* YZn2Ga2 in P4/nmm: SevenNet-0 (machine-learned potential) lowest optical-branch frequency at the BZ center (negative for an imaginary mode) 36.24 cm^-1
* MgV2ZrO6 in R3, spins alternating (0001) planes: r2SCAN (remark: doubtful: the run may have ended in a false, metastable or unconverged electronic or spin state) calculated VBM–CBM gap 0.00 eV
* CoAl₄Ni₂Cu in P4mm: HSE06 total magnetic moment per atom 0.13 μB/atom
* Y₂Nb₃FeGe₄ in C222: PET-OMat-S (machine-learned potential) formation enthalpy -0.51 eV per atom
* La₂CI₂ in P3̄m1, fixed Y₂CI₂ cell: r²SCAN+D3(BJ) calculated minimum direct band gap 0.300 eV
* MnIrCoAl in F-43m: r2SCAN density of electronic states g(E) within roughly 0.4 eV on either side of the Fermi level 0.607 states/eV per atom, DOS spin polarization near EF 40.04 %, maximum atom-resolved spin moment 3.211 μB
* Cu₂HgGeSe₂Te₂ in Fmm2: PBEsol density of electronic states g(E) within roughly 0.4 eV on either side of the Fermi level 0.168 states/eV per atom
* HfCrRuAl in F4̄3m, under biaxial strain of +0.8% in the (111) plane: SevenNet-0 (machine-learned potential) average volume per atom 15.2 Å3/atom
* W₂MoVTe₈ in P3m1: r²SCANh total magnetic moment per atom 0.08 μB/atom
* V₃Se₂Te₄ in P3m1, without spin polarization: rev-vdW-DF2 average volume per atom 23.5 Å3/atom
* Co₄Cu₃ in I4/mmm, fixed Co₄Pd₃ cell: PBEsol density of electronic states g(E) within roughly 0.2 eV on either side of the Fermi level 0.888 states/eV per atom, DOS spin polarization near EF -59.47 %, maximum atom-resolved spin moment 1.645 μB
* AuCuBr6 in R-3: r²SCAN0 (remark: doubtful) calculated minimum direct band gap 1.078 eV
* Li₄Zn₃ in I4/mmm: r2SCAN density of electronic states g(E) within roughly 0.2 eV on either side of the Fermi level 0.320 states/eV per atom
* rock-salt gallium(II) telluride in Fm3̄m, uniaxial strain ∥ [001]: +1.5%: HSE06 calculated VBM–CBM gap 0.00 eV; vs observed: unstrained GaTe (C2/m): band gap 1.66 eV (298 K)
* Ti₂RuNi₂Si₅ in P4/mmm: r2SCAN formation enthalpy -0.42 eV per atom
* LaPd₂GeSb in P4/nmm: vdW-DF3-opt1 density of electronic states g(E) within roughly 0.2 eV on either side of the Fermi level 0.418 states/eV per atom
* MgVRh₂ in Fm3̄m: PBEsol average volume per atom 13.8 Å3/atom
* K₂CuCl₃ (potassium trichlorocuprate(I)) in I4/mmm: LDA directionally averaged hole effective mass (harmonic mean) 2.820 mₑ
* YIn₅AlN₇ in R3m: SevenNet-l3i5 (machine-learned potential) average volume per atom 12.6 Å3/atom
* ε-bismuth(III) oxide: HSE06 calculated minimum direct band gap 3.284 eV; vs observed: Bi2O3 (β, tetragonal, P-421c): band gap 2.58 eV
* Ge₆Si₅C₃ in Cm, under 2 GPa pressure: PBEsol average volume per atom 16.3 Å3/atom
* WPt4 in I4/m: OFR2 density of electronic states g(E) within roughly 0.2 eV on either side of the Fermi level 0.854 states/eV per atom
* C₃H₁₂GaN in R3m: PET-MAD-S 1.6+D3(BJ) (machine-learned potential) (remark: without LO-TO splitting) ω_max(Γ) 3107 cm^-1
* Zr₂Co₃Ni in R3̄m: rVV10 density of electronic states g(E) within roughly 0.2 eV on either side of the Fermi level 1.341 states/eV per atom